Calculations on a surface Mo atom (bonded to 10 Mo, and to 2 C and N of the adsorbate; 0.1 Å below the adsorbate-free surface's top heavy atom) beside intact adsorbed benzotriazole on clean Mo(110) (adsorbed at a surface density of 0.89 × 10¹⁴ per cm²) with RPBE ΔSCF on r2SCAN+rVV10 geometries (remark: its lab check passed, but had no case like this) yield a core-level Mo 3d5/2 binding energy (from the Fermi level, calibrated to one measured line) of 227.74 eV and a core-level Mo 3d5/2 binding-energy shift (relative to the substrate's own line) of -0.16 eV.